Simulation summary

Calculations on tetragonal Li2AuCu3 in P4/mmm with r2SCAN yield a density of 8.393 g/cm^3, an average nearest-neighbor distance ⟨d_NN⟩ of 2.569 Å, a unit cell dimension a of 3.147 Å, a c of 8.023 Å and a Li-site bond length averaged over the 14 nearest neighbours of 2.750 Å.
Calculations on orthorhombic HfNbN2 in Pmma with vdW-DF-cx yield a mean density of states in a window of roughly ±0.2 eV centred on E_F of 0.435 states/eV per atom.
With SOGGA, we obtain for tetragonal MgBe2ZnS4 in P-42m (biaxial ε_∥ = +1%, (001) plane) an E(ε) − E(0) of 1.035 meV per atom and a ⟨σ_∥⟩ (tension positive) of 1.026 GPa.
Calculations on tetragonal NiAu4Ag in P4/mmm with LDA yield a mean density of states in a window of roughly ±0.2 eV centred on E_F of 0.439 states/eV per atom.
With r2SCAN+D4, we obtain for orthorhombic TeO2 in Pmc21 a calculated electronic band gap of 3.57 eV. As measured, TeO2 (α, P41212) has an optical gap of 3.75 eV.
Calculations on orthorhombic TiCrRu5Ir in Amm2 with r2SCAN yield a unit cell dimension a of 3.768 Å, a unit cell dimension b of 7.621 Å, a c of 7.600 Å, a density of 12.13 g/cm^3, an average nearest-neighbor distance ⟨d_NN⟩ of 2.596 Å and a shortest center-to-vertex distance in the Cr coordination polyhedron of 2.556 Å.
With r2SCAN, we obtain for monoclinic AgTlSe2 in C2/m a unit cell dimension a of 7.043 Å, a unit cell dimension b of 4.056 Å, a c of 6.957 Å, a density of 8.351 g/cm^3, an average nearest-neighbor distance ⟨d_NN⟩ of 2.805 Å and an average bond length from Se to its 6 closest atoms of 2.861 Å.
Calculations on InAu2Sb in R-3m with HSEsol yield a V/N of 22.2 Å³/atom.
Calculations on trigonal TaWV2C4 in P3m1 with PBEsol yield a mean density of states in a window of roughly ±0.2 eV centred on E_F of 0.795 states/eV per atom, an arithmetic mean of the Voigt and Reuss shear moduli of 155.6 GPa, an aggregate Young's modulus Y (VRH) of 402.4 GPa, a stiffness matrix element C11 of 551.6 GPa, a stiffness matrix element C12 of 192.9 GPa and a stiffness matrix element C13 of 172.6 GPa.
With r2SCAN, we obtain for tetragonal B2CS in I-42d (remark: without LO-TO splitting) a top zone-centre optical mode of 1014 cm-1.
With r2SCAN, we obtain for rhombohedral CrGeSTe in R-3m (remark: doubtful: it relaxed to a cell whose proportions differ from the given one's by over 8%) an E_form of -0.28 eV/atom.
With vdW-DF2, we obtain for hcp Al (uniaxially strained by +1.6% along [0001], zero transverse strain) a lowest zone-centre optic mode frequency (negative when imaginary) of 108.3 cm-1.